Calculated properties

With RPBE, we obtain for a carbon adatom on gold (100) (remark: not checked against measurements) an E<sub>ads</sub> (vs. isolated atom, negative = bound) of -4.204 eV.
Calculations on Bi substituting for Al at the Σ9 (221)[1-10] symmetric tilt grain boundary in fcc Al (one Bi atom per 0.48 nm² of boundary, pulled along its normal at 0 K with the lateral lattice held, 80-site bicrystal 5.6 Å across at its narrowest with boundaries 14 Å apart, strain counted from the clean bicrystal's length, tension positive) with r2SCAN (remark: a rearranged structure's, as it has already given way in part) yield a normal stress σ at a strain of 6% of 2.8 GPa, a normal stress σ at a strain of 9% of 5.5 GPa, a normal stress σ at a strain of 12% of 5.6 GPa, a normal stress σ at a strain of 15% of 6.4 GPa, a normal stress σ at a strain of 18% of 5.8 GPa and a normal stress σ at a strain of 21% of 5.6 GPa.
Calculations on a C atom (in C5H9O2; bonded to H, O and 2 C) of reacted acetylacetone (enol) (turned into C5H9O2 (with H from the slab, on Si)) on α-cristobalite SiO<sub>2</sub>(101) surface carrying 4.9 Si-H per nm² (θ = 0.61 nm⁻²) with PBEsol ΔSCF on r2SCAN+rVV10 geometries (remark: not checked against measurements; other products may be lower) yield a C 1s core-level binding energy shift ΔE<sub>B</sub> referenced to C bonded to O and 2 C in the free Hacac molecule (1.25, 1.43 and 1.50 Å from its heavy neighbors) of -0.89 eV.
Calculations on a parallel bilayer of CdCl2 on GaSe sliding from AbbA BcA to AbbA CaB stacking (sites lettered from the bottom, anions in capitals, strained to a common lattice) with HSE06-D3(BJ) on r2SCAN+rVV10 geometries (remark: not checked against measurements) yield a change in the electrostatic potential step (top vacuum minus bottom vacuum) of -5.9 mV and a switchable vertical polarization in 2D (half the absolute difference in areal dipole density between the two states) of 0.026 pC/m.
With r2SCAN on HSE06 geometries, we obtain for the complex formed by a N dopant on an O site and a Cu interstitial defect (N<sub>O</sub>–Cu<sub>i</sub>) in monoclinic hafnium oxide [P2<sub>1</sub>/c, No. 14] (charge -1, spin 1/2, on the O site with 4 Hf at a mean 2.20 Å, about C1 symmetry, nucleus: O with 1 Cu at 1.97 Å and 3 Hf at 2.10 to 2.20 Å, 1.97 Å from the atom with the most spin) (remark: this charge is never the stable one; in a test radical the isotropic part was over 25% off the all-electron value) a ¹⁷O isotropic hyperfine coupling constant of -27.9 MHz and a ¹⁷O anisotropic HFCC A<sub>aniso</sub> (A∥ = A<sub>iso</sub> + 2A_aniso) of -10.9 MHz.
With RPBE//rev-vdW-DF2, we obtain for the reaction BH2OC(CF3)(CHC(CF3)(O))* → BHOC(CF3)(CHC(CF3)(O))* + H* on Cu(111) (remark: a lower, chelated state may have been missed; the reactant is unbound in this method, so this means little) a barrier height from the adsorbed reactant to the transition state of 1.19 eV.
Calculations on the dissociation of adsorbed SiBr<sub>3</sub>CH<sub>3</sub> into adsorbed SiBr<sub>3</sub> and CH<sub>3</sub> on Si-terminated ZrSi<sub>2</sub>(021) (lattice parameters c < a < b) with rev-vdW-DF2 (remark: this method missed its lab check; only an estimate, as no saddle converged; further bonds break past the saddle) yield a barrier height from the adsorbed reactant to the transition state of 1.01 eV and a TS energy vs. gas-phase reactant of 0.50 eV.
With rev-vdW-DF2 with HSE06 band edges, we obtain for interstitial Co in cubic Sc2O3 [Ia-3] (with the pure elements as reservoirs) (remark: a lower state may be missing; not checked against measurements) a ΔH<sub>f</sub> (E<sub>F</sub> = E<sub>VBM</sub> + E<sub>g</sub>/2) of 2.75 eV and a stable charge state q at midgap E<sub>F</sub> of 1 e.
With r2SCAN+rVV10, we obtain for the band of the symmetric N-H stretch of weakly hydrogen-bonded NH2 bonded to Si (2 modes per cell) at the reacting site after the step N-MoF5* + NH3 → N-MoF4(NH2)* + HF (earlier: MoF6 binds at N-H and loses F as HF; one surface proton had also moved) on β-Si<sub>3</sub>N<sub>4</sub>(0001) surface terminated with 6.0 NH<sub>2</sub> and 6.0 NH per nm² (computational cell 1.5 nm² in area) (remark: such values missed their lab check in r2SCAN+rVV10; the product may have lower forms) a mean harmonic wavenumber weighted by IR intensity of 3501 cm⁻¹ and a harmonic wavenumber after deuteration (H → D) of 2531 cm⁻¹.
With r2SCAN+rVV10//rev-vdW-DF2, we obtain for the reaction HfH(cyclo[CCHCHCHCH])Cp(NH)Cl* → HfH(cyclo[CCHCHCHCH])(NH)Cl* + (Cp)* on Hf/N-terminated HfN(100) (remark: the same calculation in rev-vdW-DF2 missed its lab check) a barrier height from the adsorbed reactant to the transition state of 1.61 eV.
Calculations on HCl adsorbed on Si-terminated TaSi2(10-12) precovered with 5.9 Si per nm² (1.53 nm² cell) with rev-vdW-DF2 (remark: this method missed its lab check on clean surfaces; the search may have missed a lower arrangement of the layer) yield a ΔE<sub>ads</sub> (negative for stable adsorption) of -0.28 eV and a change in adsorption energy relative to the clean surface (positive = weaker binding) of -0.04 eV.
With PBEsol on HSE06 geometries, we obtain for the complex formed by a S dopant on a N site and a Ti dopant on an Al site (S<sub>N</sub>–Ti<sub>Al</sub>) in wurtzite aluminum nitride (charge 0, spin 1, about C3v symmetry, nucleus: Al with 3 N at 1.85 to 1.87 Å and 1 S at 2.20 Å, 3.76 Å from the atom with the most spin, mean of 3 alike) (remark: the isotropic part lacks core polarization) a ²⁷Al Fermi contact coupling A<sub>iso</sub> of 14.1 MHz and a ²⁷Al anisotropic hyperfine constant b (A∥ = a + 2b) of 1.20 MHz.
With r2SCAN+rVV10+SOC, we obtain for free-standing 1T-SnSe<sub>2</sub> monolayer with Sb at the Se site (remark: a shallow level, mostly set by the cell's size; depends on the cell's size; such values missed their lab check) a (1+/0) level relative to the valence band maximum of 0.75 eV, a donor ionization energy (1+/0) of 0.33 eV and a (+1/0) charge transition level relative to the vacuum level of -5.55 eV.
Calculations on a Ga atom (neighbours O at 1.84, 1.85 and 1.87 Å; H at 1.64 Å; nearest metal Zn at 2.98 Å; 1.64 Å from the defect) at an O vacancy holding one H (charge +1; as H on metal; the missing O was bonded to 1 In, 1 Ga and 2 Zn; nearest metals Ga at 1.8 Å, Zn at 2.0 Å, In at 2.5 Å, Zn at 2.6 Å and Ga at 3.2 Å) in amorphous In-Ga-Zn oxide (In:Ga:Zn = 1:1:4) with HSE06 ΔSCF on r2SCAN geometries (remark: not checked against measurements; a learned potential made the glass; without the cell's charged background, about 0.2 eV higher per unit of positive charge) yield a Ga 2p XPS binding energy shift vs. the mean over Ga atoms in the defect-free film of 0.41 eV.
Calculations on Cl substituted for Si at the (101) twin boundary in TiSi<sub>2</sub> (C54 structure) (2.49 at./nm² of solute, a < b < c) with r2SCAN + Landauer transport (remark: this method missed its lab check on pure metals' clean boundaries; the solute hardly binds there; the solute's site lies off the boundary plane; may not be converged) yield a ΔRA relative to the clean boundary of 0.178 fΩ m², a resistance-area product of 1.16 fΩ m², a mean electron reflection probability of 42.7 % and an area-normalized Landauer conductance of 0.3685 ×10¹⁵ S/m².
With r2SCAN+rVV10, we obtain for ZrCl4 adsorbed on fluorinated hexagonal La2O3(0001), with 15.0 F per nm² (coverage 0.83 per nm², intact) (remark: not checked against measurements; one of several forms of this termination; the surface is metastable, as it has a lower form; a bond of the surface opens) a binding energy to the surface (negative if bound) of -1.82 eV.
With HSE06 on r2SCAN geometries, we obtain for an O atom (neighbours Ga at 1.82 Å (which has 4 O), Ga at 1.84 Å (4 O), Zn at 1.96 Å (3 O); 2.49 Å from the defect) at an O vacancy with one H 2.9 Å away (charge 0; as H on metal; the missing O was bonded to 1 Ga and 3 Zn; the metals nearest to the vacant site are Zn at 1.7 Å, Zn at 1.9 Å, Ga at 3.4 Å, Zn at 3.4 Å and Ga at 3.6 Å) in amorphous gallium zinc oxide with an atomic Ga:Zn ratio of 1:2 (remark: not checked against measurements; a learned potential made the glass; this form is never the stable one in HSE06) a ¹⁷O isotropic hfcc of -49.2 MHz, an oxygen-17 principal hyperfine parameter A of smallest magnitude of -44.3 MHz, a ¹⁷O hyperfine tensor eigenvalue of second-largest magnitude of -44.5 MHz and a largest-magnitude principal component of the oxygen-17 hyperfine interaction of -59.0 MHz.
Calculations on the gas-phase protonolysis TS for Zr(NH<sub>2</sub>)Cl<sub>3</sub> + NH<sub>3</sub> → Zr(NH<sub>2</sub>)<sub>2</sub>Cl<sub>2</sub> + HCl (singlet-state reaction) with ωB97X-D3(BJ) yield a magnitude of the imaginary wavenumber of 119 cm⁻¹ and a net Hirshfeld charge on the first reactant moiety of 0.01 e.
Calculations on solid Cr(C10H10)(CO)3 (C10H10 has SMILES CC1=Cc2ccccc2C1) (molecular crystal, space group P212121, 4 formula units per primitive cell) with r2SCAN-D4//rev-vdW-DF2 (remark: the same calculation in rev-vdW-DF2 missed its lab check on differences between like compounds; melting and decomposition are ignored; this method overstates metal-organics' vapor pressures, on average over tenfold) yield a log10(p<sub>vap</sub>/Pa) at 25 °C of -2.4, a log10(p<sub>vap</sub>/Pa) at 75 °C of 0.3, a log10(p<sub>vap</sub>/Pa) at 125 °C of 2.4, a log10(p<sub>vap</sub>/Pa) at 175 °C of 3.9 and a sublimation temperature T<sub>sub</sub> at a vapour pressure of 1 mmHg of 392 K.
With PBE0-D3(BJ)/SMD//B3LYP-D4, we obtain for Si–N bond rupture upon H<sub>3</sub>PO<sub>4</sub> attack on the silicon nitride model compound Si(NH<sub>2</sub>)<sub>3</sub>-NH<sub>2</sub> in aqueous media (extra explicit waters: 4, etchant: 1 M, mechanism: associative) (remark: this method missed its lab check) a ΔG‡ of TS4 measured from the separated reactants (Si–O bond-forming step, 25 °C) of -35.0 kJ mol⁻¹, a ΔG for forming the fourth intermediate, an adduct, from the isolated reactants at 25 °C of -103.4 kJ mol⁻¹, a ΔG‡ of TS5 measured from the separated reactants (H-transfer step, 25 °C) of -76.0 kJ mol⁻¹, a ΔG of the fifth intermediate (adduct) vs. separated reactants at 25 °C of -132.5 kJ mol⁻¹, a relative free energy of TS6 (Si-N scission, 25 °C, isolated reactants = 0) of -79.8 kJ mol⁻¹ and a ΔG<sub>PC</sub> relative to isolated reactants (T = 25 °C) of -140.9 kJ mol⁻¹.
Calculations on a Ga atom (bonded to 4 O at 1.82 to 1.88 Å) (the 3rd highest in coupling of 3 such) in amorphous gallium zinc oxide with an atomic Ga:Zn ratio of 1:1 (quenched sample no. 5, free of defects) with HSE06 on r2SCAN geometries (remark: such values missed their lab check; a learned potential made the glass) yield a ⁷¹Ga QCC (C_Q) of -9.6 MHz.
With RPBE//rev-vdW-DF2, we obtain for MoCl* decomposition into Mo* and Cl* on the Si-terminated (110) surface of Mo<sub>3</sub>Si precovered with 5.9 O atoms per nm² (slab area 1.35 × 10⁻¹⁴ cm² per cell) (remark: the layer rearranges into a higher form than its reference, and a lower one may exist; the barrier may be too high, as the path starts above the reactants' lowest state) an E<sub>a</sub> of the reverse step, with the products adsorbed apart as the reference of 0.33 eV.
With HSE06, we obtain for the complex formed by a Cl dopant on an O site and a Hf dopant on an Al site (Cl<sub>O</sub>–Hf<sub>Al</sub>) in alpha-alumina [R-3c, No. 167] (charge +1, spin 1/2, about C1 symmetry, nucleus: Al with 6 O at 1.84 to 2.00 Å, 3.48 Å from the atom with the most spin) an e²qQ/h of ²⁷Al of -4.69 MHz, a nuclear quadrupole coupling asymmetry η of 0.45, an atomic spin population (Voronoi partitioning) of 0.006 electrons, an atomic s spin population ρ<sub>s</sub> (PAW sphere) of 0.003 electrons, an integrated p spin density inside the atomic PAW sphere of 0.003 electrons and a d-orbital spin population in the atom's PAW sphere of 0.001 electrons.
With HSE06 on r2SCAN geometries, we obtain for AlAs (F-43m) with S replacing 3.12% of the As atoms (6.8×10²⁰ cm⁻³) (periodically doped with neutral impurities, r2SCAN cell parameters from before doping, excluding SOC) (remark: not checked against measurements) a ratio of doped to pristine band group velocity at the Fermi level, with supercell folding corrected for of 1, a Fermi-surface spectral weight of the unfolded band of 92 %, a contribution of sulfur orbitals to the band on the Fermi surface (FS) of 3.9 % and a wavefunction weight of the undoped band on the replaced atom at k<sub>F</sub> of 1.3 %.